Simulation summary

[r2SCAN+rVV10] H/Ru(0001) (θ = 1 ML, fcc hollows), reaction Hf(NMe2)4 → HfC8H24N4(H)* (in which its N bonds to the surface's H, with what it took from the surface in brackets; Hf(NMe2)4 = tetrakis(dimethylamido)hafnium), 1.01 nm² cell: transition-state Bader charge of the reacting Ru atom = 0.20 e, transition-state Bader charge of the reacting H atom = 0.02 e, transition-state Bader charge of the reacting Hf atom = 2.39 e, transition-state Bader charge of the reacting N atom = -1.17 e